According to transition-state theory on rev-vdW-DF2//r2SCAN+rVV10, the reaction [C6H4N3]* + HfCp(NMe2)3 → NMe2* + [C6H4N3]Hf(C5H5)(NMe2)2* (HfCp(NMe2)3 = (cyclopentadienyl)tris(dimethylamido)hafnium) at a full inhibitor layer of benzotriazole (bound by benzotriazole + OH* → C6H4N3* + H2O; 4.2 per nm²) on non-crystalline HfO₂ with 6.7 surface OH groups per square nanometer (1.19 nm² supercell, gas pressure 10 Pa) (remark: not checked against measurements; a higher saddle may lie on the way; a product has no bond to the surface, and might desorb; from a constrained structure, not a true saddle; one patch of a glass that a learned potential made; with estimated vibrations) has a lg(k_rev/s⁻¹), T = 250 °C of -13.2.
At the r2SCAN+rVV10 level, the reaction CoCp2 → C10H9Co* + H* (by C-H scission; CoCp2 = bis(cyclopentadienyl)cobalt) at a full inhibitor layer of (dimethylamino)trimethylsilane (bound by SiMe3(NMe2) → SiC5H14N* + ½ H2; 1.9 per nm²) on bare Ru(0001) surface (simulation cell cross-section 1.57 nm²) (remark: not checked against measurements; an unconfirmed saddle; the inhibitors move aside, over an unknown barrier) shows a ΔETS (vs. separated reactants) of -0.03 eV, an activation barrier from the adsorbed state of 0.61 eV and a ΔETS = ETS(with inhibitor) − ETS(without inhibitor), best site on each surface of 1.58 eV.
According to r2SCAN+rVV10, (cyclopentadienyl)tris(dimethylamido)zirconium adsorbed on a full inhibitor layer of aniline (bound by aniline → C6H6N* + ½ H2; 2.7 per nm²), less one molecule per cell, on bare W(110) surface (simulation cell cross-section 1.48 nm²) (remark: not checked against measurements) has a molecular adsorption energy (negative if bound) of -1.77 eV.
At the transition-state theory on r2SCAN+rVV10 level, the reaction HfCl4 → HfCl3* + Cl* at a full inhibitor layer of acetylacetone (enol) (bound by Hacac → C5H7O2* + ½ H2; 3.4 per nm²), less one molecule per cell, on clean TiN(100) (1.78 nm² supercell, gas pressure 10 Pa) (remark: not checked against measurements; from a constrained structure, not a true saddle; the rate leaves out the wait in a deeper state, so may be far too fast; the top may be a constrained point on the way into the layer; with estimated vibrations) shows a lg(k_rev/s⁻¹), T = 250 °C of -6.2.